| Crystal | Space group | Theory | S-wave velocity of the polycrystalline material [km/s] | Debye temperature from elastic constants [K] |
|---|---|---|---|---|
| ordered Hf₀.₅Zr₀.₅IrCoPb | P4̄m2 | GGA-PBEsol | 1.713 | 225.6 |
| ordered Cs₀.₅K₀.₅GeH₃ | Pm | r2SCAN meta-GGA | 1.508 | 185.3 |